Si vacancy with added 3 H near the interface of SiO2 on the polar faces of 4H-SiC, 0.7 Å inside 4H-SiC from interface 1, SiO2/4H-SiC on the (0001) Si face by HISS (remark: one site in one model; the same calculation in HSE06 missed its lab check) -> transition level above valence band of 4H-SiC (0/-1) 2.07 eV